β-Si3N4, Hf at the Si position adjacent to P at the Si position, charge 0, spin 1/2, about C1 symmetry, nucleus: Hf with 5 N at 1.99 to 2.71 Å, part of the defect and with the most spin by r2SCAN on HSE06 geometries (remark: hardly checked against measurements for such a metal; this charge is never the stable one; the orbital term is left out, and may be large; the isotropic part lacks core polarization) => isotropic ¹⁷⁷Hf hyperfine coupling a 54.9 MHz, axial ¹⁷⁷Hf hyperfine coupling b (A∥ = a + 2b) 14.7 MHz
NbCl5 adsorbate on Si-terminated NbSi2(10-12) bearing 9.8 H atoms nm⁻², 1.53 nm² surface supercell by rev-vdW-DF2 (remark: this method missed its lab check on clean surfaces; the surface itself rearranges; the layer rearranges into a higher form than its reference, and a lower one may exist; it may split as it lands) => change in adsorption energy from the clean surface (positive if weaker) 1.06 eV
Ce-doped polar orthorhombic Hf0.5Zr0.5O2 (Pca2₁) with Ce on 12.5% of cation sites, film orientation (001), biaxial strain 0%, one Hf14Zr14Ce4O64 SQS, switching path: uniform, via tetragonal by HSE06 on r2SCAN+rVV10 geometries (remark: not checked against measurements) => switching barrier 41.2 meV per formula unit
Si, Au substitutional adjacent to a Ga substitutional, charge +1, spin 1/2, about Cs symmetry, nucleus: Si with 3 Si at 2.34 to 2.36 Å and 1 Au at 2.42 Å, with the most spin by DD-PBE0 on HSE06 geometries (remark: the isotropic part lacks core polarization) => isotropic ²⁹Si hyperfine coupling a -53.6 MHz, axial ²⁹Si hyperfine coupling b (A∥ = a + 2b) -25.4 MHz
(110)-oriented GaP surface, otherwise free of adsorbates, reaction C2H5* + H* → C2H6(g) (recombinative desorption) at two bonded surface atoms (Ga-C2H5 and P-H), 1.25 nm² surface cell by HSE06-D3(BJ)//r2SCAN+rVV10 (remark: not checked against measurements) => reaction energy (to the separated products) 0.26 eV, reaction energy (to the adsorbed products, before desorption) -0.09 eV, desorption energy of the gaseous product 0.35 eV
interstitial Cs in amorphous La2O3, charge state +1, averaged over cells by PBEsol on r2SCAN geometries (remark: not checked against measurements; a learned potential made the glass; a saddle is unconfirmed; a lower path may be missing; the glass settles at the lowest site, which raises the barrier) => barrier to migrate 10 Å from its lowest site 2.88 eV
α-cristobalite SiO2(101) with 4.9 single silanols per nm², Ti atom (in C12H21O5Ti; bonded to 2 O and 3 C, and to O of the surface) of the adsorbed product of the step O-Ti(C5Me5)(OMe)2* + O3 → O-Ti(OMe)2(C5Me5O3)* (earlier: Ti(C5Me5)(OMe)3 binds at O-H and loses OMe as MeOH), coverage 0.61 per nm² by PBEsol ΔSCF on r2SCAN+rVV10 geometries (remark: not checked against measurements; the product may have lower forms; less sure for a transition metal in a compound) => core-level Ti 2p3/2 binding-energy shift (relative to Ti bonded to 3 O and 5 C in gaseous Ti(C5Me5)(OMe)3) 0.85 eV
amorphous Ga2O3 network, one Ar atom, at one cell's bottleneck, in a ring of 5 Ga and 5 O atoms, centred 1.67 Å from the nearest atom of the undisturbed glass, closest contact Ar to O 2.36 Å by transition-state theory on r2SCAN+rVV10 (remark: not checked against measurements; a learned potential made the glass; bonds of the glass change; a lower path may be missing; the top is approximate, as no saddle converged; uncertain by an order of magnitude or more; a real film may be far more permeable) => log10 of the permeability in mol/(m s Pa) (that cell's, dilute gas, 25 °C) -94.4, log10 of the permeability in mol/(m s Pa) (that cell's, dilute gas, 200 °C) -64.9, log10 of the permeability in mol/(m s Pa) (that cell's, dilute gas, 400 °C) -49.9